First-principles data

Calculations on C₄H₁₀Se (P1, no. 1) (in the unit cell of C₄H₁₀S) with HSE06+D3(BJ) yield an electron effective mass of 0.90 m_0.
Calculations on SrBiF₅ (Immm, no. 71) with GLLB-SC yield an electron effective mass of 0.67 m_0.
Calculations on C₁₁H₇N (P2₁, no. 4) with r2SCAN+D4 (remark: doubtful: the cell isn't fully relaxed) yield an electron effective mass of 3.06 m_0.
With BEEF-vdW, we obtain for Ca₂MnCl₆ (R3̄, no. 148) (remark: doubtful) an electron effective mass of 8.78 m_0.
With rVV10, we obtain for C₅FeTe₅ (C2/c, no. 15) an electron effective mass of 2.39 m_0.
Calculations on Mg₂PbCl₆ (P3̄1m, no. 162) (+1.5% isotropic strain within the (0001) plane) with GGA-PBEsol (remark: doubtful) yield an electron effective mass of 0.83 m_0.
With GGA-PBEsol, we obtain for Cd2Nb2O7 (C2/m) an electron effective mass of 1.34 m_0.
With r²SCAN, we obtain for Ba₃ZrTi₂O₉ (Amm2, no. 38) (P = 12 GPa) an electron effective mass of 0.64 m_0.
With r2SCAN+D3(BJ), we obtain for C₄Br₂F₆Te (C2/c, no. 15) (P = 4.5 GPa) an electron effective mass of 2.50 m_0.
With r2SCAN+D4, we obtain for AgH₂OCl (Pmma, no. 51) (+2% isotropic strain within the (001) plane) an electron effective mass of 0.38 m_0.
With HSE06+D3(BJ), we obtain for C₁₀H₂₄Cu₂N₄O₈ (P1̄, no. 2) (remark: not the ground state; doubtful) an electron effective mass of 5.41 m_0.
With HSE06+D3, we obtain for CGa₄Cl₆O (R3m, no. 160) (P = 1 GPa) (remark: doubtful) an electron effective mass of 0.99 m_0.
Calculations on C12H4F4At2O2 (P-1) with rVV10 (remark: doubtful) yield an electron effective mass of 2.13 m_0.
With r2SCAN+D3(BJ), we obtain for C6H8N8O8 (C2/m) (at 6 GPa) an electron effective mass of 1.24 m_0.
Calculations on COS (R3m, no. 160) with r2SCAN-L yield an electron effective mass of 1.92 m_0.
With r2SCAN+D3(BJ), we obtain for C20H10N4O2 (P-1) (at 1 GPa) an electron effective mass of 1.77 m_0.
With r²SCAN, we obtain for NaInS₂ (I4̄2d, no. 122) an electron effective mass of 0.30 m_0.
Calculations on BaSrPb₂S₄ (P2/m, no. 10) with LDA yield an electron effective mass of 0.26 m_0.
Calculations on CSe₂ (Pa3̄, no. 205) (P = 3 GPa) with LDA (remark: doubtful) yield an electron effective mass of 1.33 m_0.
With GGA-PBEsol, we obtain for CH3SiNO (Pnma) (on the lattice of CH3GeNO) (remark: doubtful) an electron effective mass of 1.09 m_0.
Calculations on IrN2 (P21/c) (-0.5% uniaxial strain along [010]) with r²SCAN yield an electron effective mass of 1.49 m_0.
With HSE06+D3(BJ), we obtain for Ca₂CrO₃Cl (P4/nmm, no. 129) an electron effective mass of 1.89 m_0.
With PBEsol+D3(BJ), we obtain for C₄H₆Se₂ (Fdd2, no. 43) an electron effective mass of 1.21 m_0.
Calculations on ScCuHf₂N₄ (Cmcm, no. 63) with GGA-PBEsol (remark: doubtful: the gap is so narrow that the bands may be inverted) yield an electron effective mass of 0.46 m_0.
With PBEsol+U, we obtain for Zn2SeO (P-4m2) an electron effective mass of 0.13 m_0.
With WC, we obtain for AgInGeS4 (I-4) an electron effective mass of 0.23 m_0.
With GGA-PBEsol, we obtain for Sb2S3 (R-3c) (remark: doubtful: it relaxed to a cell whose proportions differ from the given one's by over 8%) an electron effective mass of 0.20 m_0.
With r2SCAN+rVV10, we obtain for C₂H₁₂Ga₂N₂ (P2₁/c, no. 14) (under +0.75% shear between [001] and [010]) an electron effective mass of 1.01 m_0.
With r2SCAN+D3(BJ), we obtain for C2N2O6S2 (C2/c) (at 1.5 GPa) an electron effective mass of 3.44 m_0.
Calculations on ferrocene (C₁₀H₁₀Fe) (P2₁/c, no. 14) (P = 4 GPa) with r2SCAN+D3(BJ) yield an electron effective mass of 2.58 m_0.
Calculations on cubic KMnCl₃ with r2SCAN+rVV10 (remark: doubtful) yield an electron effective mass of 2.85 m_0.
With GGA-PBEsol, we obtain for Ba4SbTe2F (I4/mmm) (remark: doubtful: the gap is so narrow that the bands may be inverted) an electron effective mass of 0.36 m_0.